Relaxed structures from a DFT study of Na on Cu's site next to Zn on Cu's site in Cu2O (Pn-3m)

They can include metastable forms and reference structures, such as a clean host or a free molecule. Learned potentials proposed many of the starting structures, and made any amorphous part.

A periodic cell (Cu78NaO40Zn, net moment 1 μB), relaxed in r2SCAN:
120
Lattice="-8.4939 4.2469 8.4939 8.4939 -8.4939 4.2469 8.4939 4.2469 8.4939" pbc="T T T"
Cu 1.124 -1.08 1.046
O 2.197 -2.133 2.111
Cu 1.257 1.092 3.021
Cu 3.22 -1.045 3.195
O 0.107 0.142 4.138
O 4.195 -4.258 4.265
O 4.211 0.038 4.313
Cu 1.075 -0.975 5.247
Cu -1.018 1.119 5.232
Cu 7.505 -7.433 5.266
Cu 5.316 -5.306 5.28
Cu 3.151 -3.159 5.311
Cu 7.423 -3.204 5.366
Cu 5.276 -1.037 5.364
Cu 3.123 1.112 5.359
O 6.43 -6.359 6.299
O 2.096 -2.054 6.343
O -2.115 2.109 6.341
O 6.358 -2.108 6.399
O 6.326 2.167 6.351
O 2.043 2.148 6.458
Cu 1.064 -3.155 7.397
Cu 5.276 -3.176 7.438
Cu -1.042 -1.01 7.438
Cu 3.172 -1.023 7.424
Cu -3.177 1.034 7.39
Cu 5.281 1.107 7.429
Cu -5.338 3.045 7.359
Cu -1.069 3.193 7.408
Cu 7.429 3.185 7.412
Cu 7.321 -5.252 7.463
Cu 9.438 -3.227 7.535
Cu 7.41 -1.071 7.498
Cu 1.038 1.062 7.532
Cu 3.173 3.179 7.479
Zn 11.055 -5.254 7.963
O -4.231 4.051 8.418
O 4.216 -4.27 8.471
O 4.227 0.041 8.49
O 8.268 -4.186 8.622
O 8.497 -0.056 8.585
O -0.012 -0.016 8.579
Cu 11.857 -3.22 9.403
Cu 5.282 -5.33 9.542
Cu 3.188 -3.195 9.546
Cu 1.038 3.201 9.544
Cu 5.363 3.22 9.528
Cu 1.08 -1.081 9.601
Cu 9.621 -1.118 9.587
Cu 5.257 -0.986 9.62
Cu -1.06 1.047 9.647
Cu 3.139 1.09 9.556
Cu 7.459 1.067 9.606
Cu -3.161 3.087 9.561
Cu 9.366 -5.271 9.698
Cu 7.26 -3.084 9.674
O 10.757 -2.222 10.534
O 2.174 -2.126 10.639
O 2.055 2.128 10.634
O 6.427 2.195 10.623
O -2.111 2.109 10.71
O 6.26 -2.012 10.776
Cu 9.636 -3.197 11.63
Cu 13.845 -3.178 11.629
Cu 11.713 -1.105 11.643
Cu 3.172 -0.921 11.618
Cu 5.28 1.175 11.64
Cu 3.15 3.214 11.645
Cu 7.508 3.281 11.645
Cu 5.342 5.339 11.605
Cu 5.276 -3.272 11.679
Cu 1.117 -3.21 11.678
Cu -1.033 -1.068 11.715
Cu 7.441 -0.985 11.726
Cu -3.202 1.045 11.733
Cu 1.024 1.059 11.738
Cu 9.606 1.087 11.677
Cu 1.084 5.285 11.682
Cu -1.035 3.173 11.763
Cu -3.004 5.152 11.795
O 8.523 -4.228 12.677
O 12.79 -4.234 12.698
O 4.187 0.164 12.672
O 4.252 4.297 12.656
O 0.01 -0.041 12.832
O 8.533 0.062 12.759
O 0.032 4.257 12.801
Cu 3.173 -3.407 13.726
Cu 3.068 1.223 13.65
Cu 5.33 3.269 13.732
Cu 3.153 5.292 13.742
Cu 7.496 -3.23 13.829
Cu 11.708 -3.188 13.76
Cu 1.202 -1.096 13.773
Cu 9.574 -1.049 13.791
Cu 7.509 1.193 13.781
Cu -1.072 5.321 13.833
Cu 1.028 3.155 13.878
Na 4.732 -1.071 14.365
O 10.619 -2.157 14.823
O 2.444 -2.065 14.76
O 6.404 2.238 14.81
O 2.033 6.273 14.822
O 6.45 -2.252 14.933
O 2.041 2.05 14.943
Cu 7.515 -1.173 15.94
Cu 11.662 -1.081 15.887
Cu 3.165 3.129 15.926
Cu 1.014 5.231 15.945
Cu 5.367 1.236 15.956
O 4.322 -0.094 16.698
O 8.515 0.006 16.945
O 4.258 4.208 16.942
O 0.046 8.451 16.96
Cu 5.339 -1.054 17.914
Cu 9.528 -1.093 18.015
Cu 7.459 1.07 18.009
Cu 5.334 3.158 18.007
Cu 3.217 5.26 18.034
O 6.426 2.143 19.09

A periodic cell (Cu78NaO40Zn, charge -1), relaxed in r2SCAN:
120
Lattice="-8.4939 4.2469 8.4939 8.4939 -8.4939 4.2469 8.4939 4.2469 8.4939" pbc="T T T"
Cu 1.063 -1.018 1.095
O 2.173 -2.026 2.166
Cu 3.281 -0.964 3.185
Cu 0.961 1.027 3.273
O 4.285 -4.173 4.23
O 4.387 0.136 4.166
O -0.015 -0.046 4.39
Cu 5.353 -1.003 5.24
Cu 7.412 -7.417 5.315
Cu 5.306 -5.266 5.295
Cu 3.231 -3.152 5.349
Cu 7.445 -3.181 5.274
Cu 3.258 1.097 5.27
Cu 1.086 -1.085 5.436
Cu -1.13 1.026 5.373
O 6.355 -2.125 6.307
O 6.419 2.164 6.26
O 6.338 -6.344 6.365
O -2.258 2.084 6.36
O 2.121 2.064 6.359
O 2.166 -2.154 6.475
Cu 5.381 1.09 7.335
Cu 7.422 -5.298 7.426
Cu 5.283 -3.172 7.383
Cu 9.585 -3.224 7.374
Cu 7.426 -1.068 7.366
Cu 3.255 -1.047 7.448
Cu -3.296 1.022 7.443
Cu 1.088 0.985 7.433
Cu -1.091 3.051 7.397
Cu -5.358 3.195 7.448
Cu 3.153 3.169 7.418
Cu 7.451 3.203 7.381
Cu 1.044 -3.209 7.5
Cu -1.088 -1.104 7.506
O 4.364 0.027 8.436
O 8.465 0.018 8.427
O 0.079 3.999 8.448
O 8.521 -4.256 8.474
O 4.204 -4.212 8.459
O 0.034 -0.059 8.523
O 8.473 4.25 8.502
Cu 7.454 1.169 9.443
Cu 5.227 -5.315 9.522
Cu 7.397 -3.236 9.506
Cu 5.341 -1.149 9.472
Cu 9.493 -0.995 9.55
Cu -1.043 1.026 9.542
Cu -3.199 3.207 9.511
Cu 5.323 3.272 9.5
Cu 9.546 -5.342 9.561
Cu 3.163 -3.171 9.577
Cu 1.089 -1.092 9.617
Cu 3.316 1.039 9.555
Cu 1.161 3.03 9.56
Cu 11.53 -3.058 9.77
O -2.1 2.145 10.545
O 6.44 2.249 10.528
O 6.313 -2.243 10.556
O 2.165 -2.103 10.707
O 2.245 2.049 10.66
O 10.43 -1.982 10.77
Cu 5.196 -3.347 11.494
Cu -3.006 5.327 11.482
Cu -3.158 1.115 11.638
Cu 5.307 1.222 11.56
Cu -1.026 3.184 11.625
Cu 9.539 -3.283 11.71
Cu 1.066 -3.167 11.727
Cu 13.76 -3.135 11.672
Cu 3.356 -1.051 11.659
Cu -1.057 -1.048 11.661
Cu 11.613 -0.955 11.737
Cu 1.146 1.01 11.698
Cu 3.274 3.145 11.719
Cu 7.471 3.224 11.694
Cu 1.065 5.284 11.656
Cu 5.298 5.338 11.695
Cu 9.619 1.178 11.759
Na 6.84 -1.072 12.305
O 12.691 -4.218 12.71
O 4.561 -0.054 12.65
O 0.02 -0.007 12.727
O 0.051 4.19 12.732
O 4.171 -4.219 12.763
O 8.555 0.16 12.814
O 4.293 4.246 12.78
Cu 3.376 1.031 13.681
Cu -1.022 5.309 13.726
Cu 7.565 -3.419 13.798
Cu 11.657 -3.164 13.796
Cu 9.608 -0.926 13.832
Cu 1.113 3.111 13.779
Cu 3.192 5.306 13.802
Cu 3.125 -3.146 13.869
Cu 0.968 -1.11 13.85
Cu 7.592 1.227 13.948
Cu 5.319 3.16 13.865
O 6.527 -2.104 14.541
Zn 4.775 -1.023 14.453
O 2.201 2.007 14.768
O 2.116 6.386 14.831
O 10.592 -2.112 14.852
O 1.989 -2.147 14.964
O 6.312 2.078 14.979
Cu 7.488 -1.105 15.775
Cu 11.652 -1.053 15.911
Cu 3.139 3.128 15.892
Cu 1.052 5.313 15.872
Cu 5.181 1.04 16.047
Cu 2.991 -1.032 16.13
O 8.407 -0.04 16.983
O 4.134 4.213 17.004
O 4.058 0.1 17.225
Cu 9.51 -1.066 18.035
Cu 5.236 -0.971 18.138
Cu 7.372 1.044 18.051
Cu 5.242 3.195 18.064
Cu 3.15 5.343 18.074
O 6.349 2.157 19.106

A periodic cell (Cu78NaO40Zn, charge +1), relaxed in HSEsol:
120
Lattice="-8.4545 4.2272 8.4545 8.4545 -8.4545 4.2272 8.4545 4.2272 8.4545" pbc="T T T"
Cu 1.026 -1.099 1.025
O 2.119 -2.108 2.079
Cu 0.94 0.977 3.099
Cu 3.158 -1.059 3.153
O 4.239 -4.204 4.235
O -0.049 -0.026 4.249
O 4.192 0.023 4.199
Cu 7.362 -7.412 5.269
Cu 5.283 -5.273 5.29
Cu 3.169 -3.163 5.286
Cu 7.366 -3.124 5.297
Cu 1.033 -1.067 5.292
Cu 5.25 -1.032 5.27
Cu 3.15 1.018 5.328
Cu -1.085 1.054 5.301
O 6.337 -6.336 6.341
O 2.104 -2.116 6.336
O 6.298 -2.078 6.346
O 2.107 2.12 6.341
O -2.129 2.124 6.354
O 6.35 2.051 6.357
Cu -5.252 3.1 7.326
Cu 7.393 -5.283 7.399
Cu 1.055 -3.177 7.393
Cu 5.267 -3.166 7.392
Cu 9.449 -3.108 7.397
Cu 3.157 -1.07 7.401
Cu -1.022 -1.043 7.4
Cu 7.378 -1.046 7.4
Cu -3.168 1.048 7.404
Cu 5.271 1.022 7.409
Cu 1.068 1.057 7.411
Cu 7.396 3.128 7.398
Cu -1.066 3.172 7.407
Cu 3.171 3.176 7.402
O 4.227 -4.244 8.44
O 8.468 -4.233 8.449
O -4.232 4.193 8.415
O 8.439 4.21 8.444
O 0.034 -0.008 8.477
O 4.212 -0.026 8.467
O 8.453 -0.004 8.452
O -0.014 4.226 8.462
O 4.236 4.228 8.458
Cu 5.279 -5.292 9.502
Cu 3.176 -3.194 9.501
Cu 7.409 -3.172 9.503
Cu 1.077 -1.079 9.532
Cu 5.286 -1.071 9.511
Cu 9.504 -1.045 9.522
Cu -1.038 1.047 9.518
Cu 3.166 1.048 9.508
Cu 7.388 1.042 9.508
Cu -3.155 3.141 9.484
Cu 1.057 3.171 9.506
Cu 5.278 3.161 9.512
Cu 9.451 -5.284 9.573
Cu 11.732 -3.052 9.637
O 2.13 -2.154 10.589
O 6.355 -2.117 10.562
O 10.541 -2.076 10.614
O -2.104 2.11 10.56
O 2.118 2.113 10.555
O 6.324 2.089 10.562
Cu 1.027 -3.207 11.591
Cu 5.302 -3.193 11.593
Cu 9.498 -3.16 11.649
Cu 3.169 -1.072 11.627
Cu 7.408 -1.054 11.615
Cu -1.05 -1.012 11.644
Cu 5.27 1.036 11.626
Cu -3.159 1.061 11.622
Cu 1.053 1.087 11.623
Cu 9.517 1.065 11.607
Cu 7.361 3.145 11.635
Cu -1.048 3.167 11.613
Cu 3.177 3.165 11.608
Cu -3.145 5.249 11.619
Cu 1.057 5.283 11.607
Cu 5.282 5.282 11.615
Cu 13.768 -3.155 11.657
Cu 11.618 -1.028 11.653
O 4.206 -0.015 12.696
O 8.462 0.007 12.666
O -0.019 0.067 12.694
O 0.011 4.22 12.664
O 4.236 4.212 12.665
Zn 2.931 -3.349 13.556
Cu 7.382 -3.171 13.738
Cu 11.627 -3.172 13.734
Cu 0.954 -1.114 13.677
Cu 5.315 -1.053 13.699
Cu 9.51 -1.052 13.728
Cu 3.159 1.106 13.695
Cu 7.417 1.067 13.725
Cu 1.06 3.168 13.732
Cu 5.298 3.175 13.728
Cu -1.049 5.256 13.73
Cu 3.164 5.255 13.709
O 1.98 -2.273 14.643
O 6.312 -2.115 14.789
O 10.561 -2.115 14.778
O 2.109 2.111 14.8
O 6.383 2.146 14.774
O 2.095 6.305 14.756
Cu 7.384 -1.056 15.846
Cu 11.621 -1.066 15.835
Cu 1.049 5.258 15.829
Na 3.114 -0.99 15.913
Cu 3.18 3.162 15.858
Cu 5.399 1.165 15.953
O 8.45 -0.002 16.903
O 4.248 4.211 16.916
O 4.407 0.183 17.093
Cu 9.501 -1.08 17.934
Cu 7.426 1.068 17.984
Cu 5.324 3.183 17.994
Cu 3.184 5.27 17.955
Cu 5.383 -0.972 18.07
O 6.384 2.128 19.059

A periodic cell (Cu78NaO40Zn, net moment 1 μB), relaxed in HSEsol:
120
Lattice="-8.4545 4.2272 8.4545 8.4545 -8.4545 4.2272 8.4545 4.2272 8.4545" pbc="T T T"
Cu 1.098 -1.075 1.046
O 2.161 -2.121 2.106
Cu 1.19 1.091 3.039
Cu 3.186 -1.056 3.19
O 0.086 0.096 4.138
O 4.196 -4.235 4.249
O 4.183 0.011 4.297
Cu 1.074 -0.993 5.234
Cu -1.014 1.086 5.222
Cu 7.447 -7.399 5.259
Cu 5.287 -5.287 5.273
Cu 3.148 -3.154 5.29
Cu 7.391 -3.183 5.321
Cu 5.256 -1.051 5.334
Cu 3.118 1.091 5.333
O 6.375 -6.343 6.296
O 2.093 -2.065 6.317
O -2.099 2.088 6.309
O 6.327 2.135 6.345
O 6.333 -2.11 6.365
O 2.053 2.136 6.412
Cu -5.298 3.064 7.346
Cu 7.32 -5.255 7.419
Cu 5.265 -3.169 7.406
Cu 1.067 -3.144 7.378
Cu 7.379 -1.067 7.446
Cu -1.035 -1.014 7.389
Cu 3.15 -1.024 7.389
Cu -3.154 1.034 7.368
Cu 5.266 1.089 7.401
Cu -1.059 3.167 7.363
Cu 3.161 3.18 7.425
Cu 7.408 3.169 7.396
Cu 9.415 -3.195 7.498
Cu 1.03 1.064 7.468
Zn 11.113 -5.21 7.839
O 4.215 -4.249 8.443
O 4.195 0.041 8.446
O -4.2 4.079 8.39
O -8.415 4.205 8.443
O -0.017 -0.003 8.511
O 8.451 -0.042 8.52
O 8.263 -4.18 8.556
Cu 11.769 -3.189 9.423
Cu 5.274 -5.311 9.497
Cu 3.172 -3.184 9.497
Cu 1.058 -1.07 9.53
Cu 9.555 -1.094 9.535
Cu 3.122 1.093 9.504
Cu 7.413 1.064 9.54
Cu -3.145 3.099 9.517
Cu 1.029 3.192 9.483
Cu 5.317 3.202 9.492
Cu 9.399 -5.25 9.583
Cu 7.253 -3.089 9.603
Cu 5.226 -0.989 9.553
Cu -1.063 1.05 9.574
O 10.671 -2.169 10.512
O 2.133 -2.126 10.561
O -2.106 2.101 10.64
O 2.047 2.134 10.568
O 6.383 2.172 10.562
O 6.244 -2.015 10.679
Cu 3.114 -0.935 11.546
Cu 1.088 -3.189 11.614
Cu 5.254 -3.222 11.619
Cu 9.566 -3.17 11.577
Cu 13.765 -3.164 11.596
Cu -1.041 -1.061 11.649
Cu 11.65 -1.081 11.609
Cu 9.548 1.066 11.62
Cu 5.224 1.175 11.566
Cu 3.132 3.2 11.592
Cu 7.456 3.239 11.59
Cu 1.074 5.263 11.638
Cu 5.298 5.299 11.577
Cu 7.393 -1 11.661
Cu -3.181 1.044 11.669
Cu 1.015 1.066 11.65
Cu -1.034 3.155 11.688
Cu -3.046 5.151 11.746
O 8.47 -4.211 12.608
O 4.096 0.189 12.569
O 4.222 4.256 12.624
O 12.709 -4.21 12.657
O 0.002 -0.022 12.735
O 8.488 0.029 12.691
O 0.025 4.225 12.732
Cu 3.046 1.195 13.644
Cu 3.19 -3.324 13.657
Cu 11.64 -3.171 13.719
Cu 1.156 -1.078 13.698
Cu 9.526 -1.056 13.736
Cu 7.462 1.139 13.712
Cu 5.301 3.226 13.679
Cu 3.144 5.262 13.703
Cu 7.466 -3.235 13.781
Cu 1.031 3.153 13.81
Cu -1.05 5.282 13.777
Na 4.903 -1.063 14.104
O 2.351 -2.078 14.69
O 6.387 2.201 14.734
O 10.569 -2.137 14.781
O 2.054 6.265 14.774
O 6.461 -2.271 14.925
O 2.041 2.079 14.89
Cu 11.618 -1.074 15.834
Cu 5.367 1.176 15.845
Cu 7.492 -1.155 15.906
Cu 3.155 3.149 15.872
Cu 1.023 5.228 15.874
O 4.331 -0.043 16.718
O 8.489 0.016 16.898
O 4.247 4.208 16.887
Cu 5.34 -1.048 17.885
Cu 9.505 -1.077 17.954
Cu 7.428 1.066 17.952
Cu 5.309 3.165 17.951
Cu 3.2 5.259 17.958
O 6.376 2.124 19.011

A periodic cell (Cu78NaO40Zn, charge -1), relaxed in HSEsol:
120
Lattice="-8.4545 4.2272 8.4545 8.4545 -8.4545 4.2272 8.4545 4.2272 8.4545" pbc="T T T"
Cu 1.055 -1.014 1.078
O 2.135 -2.034 2.15
Cu 3.235 -0.976 3.165
Cu 0.949 1.021 3.265
O 4.263 -4.166 4.234
O 4.343 0.099 4.152
O -0.034 -0.04 4.369
Cu 5.323 -1.015 5.22
Cu 3.232 1.083 5.23
Cu 7.384 -7.383 5.284
Cu 5.29 -5.253 5.283
Cu 7.409 -3.171 5.253
Cu 3.208 -3.135 5.325
Cu 1.074 -1.069 5.397
Cu -1.134 1.026 5.354
O 6.395 2.141 6.246
O 6.323 -6.325 6.342
O 6.328 -2.119 6.283
O -2.246 2.079 6.347
O 2.12 2.059 6.314
O 2.151 -2.125 6.431
Cu 9.557 -3.212 7.345
Cu 7.386 -1.066 7.34
Cu 5.355 1.083 7.314
Cu 7.415 3.192 7.347
Cu 7.4 -5.28 7.395
Cu 5.27 -3.166 7.356
Cu 3.237 -1.038 7.407
Cu -3.28 1.023 7.423
Cu 1.087 1.008 7.396
Cu -1.081 3.051 7.361
Cu -5.339 3.167 7.412
Cu 3.148 3.153 7.366
Cu 1.05 -3.177 7.46
Cu -1.088 -1.058 7.486
O 4.194 -4.208 8.419
O 8.489 -4.234 8.43
O 4.335 0.026 8.399
O 8.422 0.015 8.391
O 0.097 3.991 8.389
O 0.035 -0.019 8.488
O -4.318 4.232 8.49
Cu 5.3 -1.149 9.429
Cu 7.42 1.145 9.415
Cu 5.295 3.256 9.439
Cu 5.211 -5.293 9.485
Cu 9.524 -5.313 9.493
Cu 3.152 -3.165 9.514
Cu 7.355 -3.24 9.459
Cu 9.431 -0.984 9.526
Cu -1.044 1.044 9.509
Cu 3.28 1.035 9.498
Cu 1.16 3.026 9.506
Cu -3.203 3.181 9.49
Cu 1.085 -1.069 9.553
Cu 11.477 -3.047 9.723
O 6.249 -2.267 10.491
O -2.106 2.134 10.52
O 6.415 2.25 10.463
O 2.141 -2.105 10.62
O 2.225 2.042 10.605
O 10.396 -1.962 10.713
Cu 5.167 -3.318 11.501
Cu 5.321 1.195 11.471
Cu -3.02 5.315 11.473
Cu 13.705 -3.126 11.611
Cu -1.052 -1.045 11.617
Cu 3.308 -1.047 11.573
Cu 1.133 1.01 11.643
Cu -3.152 1.098 11.603
Cu -1.027 3.157 11.59
Cu 7.422 3.213 11.643
Cu 1.074 5.254 11.607
Cu 5.285 5.299 11.638
Cu 1.061 -3.156 11.653
Cu 9.49 -3.235 11.651
Cu 11.564 -0.953 11.694
Cu 9.552 1.182 11.723
Cu 3.241 3.139 11.653
Na 6.89 -1.07 12.17
O 4.492 -0.02 12.528
O 12.632 -4.198 12.638
O 16.892 -4.219 12.679
O 0.021 -0.006 12.67
O 0.05 4.173 12.669
O 4.265 4.223 12.708
O 8.517 0.193 12.819
Cu 3.324 0.998 13.635
Cu 7.562 -3.386 13.701
Cu 11.604 -3.153 13.723
Cu 1.11 3.103 13.71
Cu -1.016 5.277 13.668
Cu 3.173 5.277 13.73
Cu 3.099 -3.143 13.809
Cu 0.993 -1.089 13.777
Cu 9.559 -0.926 13.794
Cu 5.275 3.162 13.812
Cu 7.481 1.214 13.907
Zn 4.844 -0.998 14.314
O 6.543 -2.145 14.533
O 2.184 2.015 14.709
O 10.554 -2.111 14.784
O 2.104 6.344 14.761
O 1.962 -2.151 14.889
O 6.263 2.115 14.941
Cu 7.465 -1.099 15.742
Cu 11.605 -1.054 15.835
Cu 3.136 3.11 15.828
Cu 1.045 5.283 15.804
Cu 3.055 -1.033 15.987
Cu 5.149 1.038 15.982
O 8.393 -0.019 16.913
O 4.117 4.196 16.935
O 4.05 0.092 17.174
Cu 9.479 -1.058 17.951
Cu 5.228 -0.993 18.039
Cu 7.35 1.054 17.966
Cu 5.22 3.176 17.981
Cu 3.122 5.309 17.993
O 6.325 2.149 19.019
